Computed values

YAG (Y3Al5O12) in Ia-3d, interstitial As; DD-RSH-CAM (remark: a lower state may be missing; an unsure finite-size correction; the host's gap may be too wide; this method missed its lab check); (5+/3+) charge transition level above the VBM: 2.88 eV; (5+/3+) charge transition level below the CBM: 5.21 eV
P_Mo defect 1.7 Å beneath the Si-terminated hexagonal MoSi2(10-11) surface, P moves off-site on relaxation; rev-vdW-DF2 (remark: this method missed its lab check on pure metals; metastable, as the impurity lies lower away from the site); substitutional impurity formation energy (μ_P set by gaseous PH3 minus 3/2 H2, μ_Mo by bulk solid Mo): 1.42 eV; E_seg (vs. equivalent site 4.6 Å deep, negative when this site is preferred): -2.42 eV
surface reaction SiHCl_ads → SiCl_ads + H_ads on single-crystal Ni(111); RPBE//rev-vdW-DF2 (remark: not checked against measurements); reaction energy at infinite separation of the adsorbed species: -0.75 eV
isolated K adatom on an unsupported InSe monolayer; r2SCAN+rVV10 (remark: a shallow level, mostly set by the cell's size; depends on the cell's size; such values missed their lab check); (1+/0) charge transition level above the VBM: 1.73 eV; (1+/0) charge transition level below the CBM: 0.34 eV; (+1/0) charge transition level relative to the vacuum level: -4.54 eV